Simulation summary

Cl5Cs2Ni (I4mm, No. 107), neutral chlorine-site vacancy (site 1 of 2), 32 atoms/cell
functional: HSE06
calculated gap between the highest occupied and lowest unoccupied levels: 1.016 eV
total spin magnetic moment of the cell: 3 μB
largest atomic spin magnetic moment: 0.994 μB

ordered Cd0.25Hg0.75S0.5Te0.5 (Amm2, No. 38)
functional: TASK
calculated gap between the highest occupied and lowest unoccupied levels: 0.182 eV

Ba2CaCr2O6 (I4/mmm, No. 139), neutral chromium-site vacancy, 44 atoms/cell
functional: PBEsol
calculated gap between the highest occupied and lowest unoccupied levels: 0.000 eV

ordered PbCdS1.5Te0.5 (P1, No. 1), neutral sulfur-site vacancy (site 2 of 3), 32 atoms/cell
functional: HSE06
calculated gap between the highest occupied and lowest unoccupied levels: 0.554 eV

ScIn3Al4N8 (P3m1), Cd substituting for Al (site 2 of 4), 25% Cd
functional: HSE06
calculated gap between the highest occupied and lowest unoccupied levels: 0.000 eV
total spin magnetic moment of the cell: 0.997 μB
largest atomic spin magnetic moment: 0.687 μB

Mo4S5Te3 (Pm), neutral Mo-on-Te antisite (site 1 of 3), 24-atom cell
functional: r²SCAN+D3(BJ)
calculated gap between the highest occupied and lowest unoccupied levels: 0.000 eV

perovskite O3TiY (Pnma, No. 62), sulfur on the oxygen site (4-fold site), substituted fraction x = 1/24
functional: HSE06
calculated gap between the highest occupied and lowest unoccupied levels: 2.078 eV
total spin magnetic moment of the cell: 8 μB
largest atomic spin magnetic moment: 0.736 μB

ZnGaBi (F-43m), neutral Bi-on-Ga antisite, 24-atom cell
functional: PBEsol
calculated gap between the highest occupied and lowest unoccupied levels: 0.000 eV

2H-CuO2Y (P63/mmc, No. 194), titanium on the yttrium site, substituted fraction x = 1/8
functional: HSE06
calculated gap between the highest occupied and lowest unoccupied levels: 2.674 eV
total spin magnetic moment of the cell: 1 μB
largest atomic spin magnetic moment: 0.883 μB

Cu4SnSr (F-43m, No. 216), silver on the copper site, substituted fraction x = 1/16
functional: LDA
calculated gap between the highest occupied and lowest unoccupied levels: 0.000 eV

chalcostibite CuS2Sb, tungsten on the copper site, substituted fraction x = 1/8
functional: r²SCAN+rVV10
calculated gap between the highest occupied and lowest unoccupied levels: 0.000 eV

monoclinic InO4V (C2/m, No. 12), zirconium on the vanadium site (site 1 of 2), substituted fraction x = 1/4
functional: r²SCAN+rVV10
calculated gap between the highest occupied and lowest unoccupied levels: 1.148 eV

InN7Sc5Y (R3m, No. 160), neutral scandium-site vacancy (site 4 of 5), 42 atoms/cell
functional: r²SCANh
calculated gap between the highest occupied and lowest unoccupied levels: 0.000 eV

HfPt2S2Se4 (P3m1), neutral Se vacancy (site 3 of 4), 36-atom cell
functional: revM06
remark: doubtful: the run may have ended in a false, metastable or unconverged electronic or spin state
calculated gap between the highest occupied and lowest unoccupied levels: 0.000 eV

thortveitite (O7Sc2Si2), palladium on the scandium site, substituted fraction x = 1/8
functional: HSE12
calculated gap between the highest occupied and lowest unoccupied levels: 2.965 eV
total spin magnetic moment of the cell: 1 μB
largest atomic spin magnetic moment: 0.687 μB

GaIn5Sb6 (Pmm2, No. 25), tellurium on the antimony site (site 3 of 4), substituted fraction x = 1/12
functional: HSE06
calculated gap between the highest occupied and lowest unoccupied levels: 0.000 eV